Formula, Case, Method, Remark, log10 of that cell's dilute-gas permeability in mol/(m s Pa) at 200 °C, log10 of that cell's dilute-gas permeability in mol/(m s Pa) at 400 °C, log10 of that cell's dilute-gas permeability in mol/(m s Pa) at 900 °C
low-density amorphous SiO2, "one Cl2 molecule, bottleneck geometry for a single cell: centre to nearest atom of the empty glass 2.81 Å, ring composition 10 Si and 10 O, shortest guest–glass separation Cl···O 2.98 Å", transition-state theory on r²SCAN+rVV10, not checked against measurements; the glass is a bond-switching model; uncertain by an order of magnitude or more; a real film may be far more permeable, -13.9, -14.3, -14.5